Calculated properties

Within r2SCAN, Ca₄F₁₀Mg (I4/m, no. 87) is found to have a quadrupole coupling size (Mg) of 0.027 MHz and a highest NQR line (Mg) of 0.008 MHz. La₂Rh₃RuSb₄ (P-4m2, no. 115) was studied in r2SCAN, where its quadrupole coupling size (Ru) equals 75.0 MHz and its highest NQR line (Ru) equals 22.5 MHz. GaMgNSc₂ (P4/mmm, no. 123) was studied in r2SCAN, where its quadrupole coupling size (Mg) equals 14.6 MHz, its highest NQR line (Mg) equals 4.38 MHz, its field gradient Vzz (Ga) equals -0.70 ×10²¹ V/m², its field gradient's asymmetry (Ga) equals 0.00, its quadrupole coupling size (Ga) equals 2.90 MHz and its highest NQR line (Ga) equals 1.45 MHz. FRbS₂Th (P2₁/m, no. 11) was studied in r2SCAN+rVV10, where its quadrupole coupling size (Th) equals 1458 MHz, its highest NQR line (Th) equals 428 MHz, its field gradient Vzz (F) equals 1.05 ×10²¹ V/m² and its field gradient's asymmetry (F) equals 0.61. Within r2SCAN, Ag₃Ba₂Sn₄Zn (P-4m2, no. 115) is found to have a quadrupole coupling size (Zn) of 5.15 MHz and a highest NQR line (Zn) of 1.55 MHz. Within r2SCAN, BaF₇Sb (P2₁/c, no. 14) is found to have a quadrupole coupling size (Sb) of 45.1 MHz and a highest NQR line (Sb) of 12.3 MHz. Ca2MgCu2 (Immm) was studied in r2SCAN, where its quadrupole coupling size (Mg) equals 7.92 MHz, its highest NQR line (Mg) equals 2.32 MHz, its field gradient Vzz (Cu) equals -2.85 ×10²¹ V/m², its field gradient's asymmetry (Cu) equals 0.91, its quadrupole coupling size (Cu) equals 15.1 MHz and its highest NQR line (Cu) equals 8.54 MHz. Sc2Mg2Ni3 (R-3m) was studied in r2SCAN, where its quadrupole coupling size (Mg) equals 6.94 MHz and its highest NQR line (Mg) equals 2.08 MHz. Sc4AsO2 (Cccm) was studied in r2SCAN, where its quadrupole coupling size (O) equals 0.197 MHz and its highest NQR line (O) equals 0.054 MHz. Within r2SCAN+rVV10, F₈OSb₂ (C2/m, no. 12) is found to have a quadrupole coupling size (O) of 11.1 MHz and a highest NQR line (O) of 3.31 MHz. Within r2SCAN, AuNbV (Fmm2, no. 42) is found to have a quadrupole coupling size (V) of 2.03 MHz and a highest NQR line (V) of 0.422 MHz. RbCuNb3Cl9 (P-1) was studied in r2SCAN, where its quadrupole coupling size (Cu) equals 12.4 MHz and its highest NQR line (Cu) equals 6.84 MHz.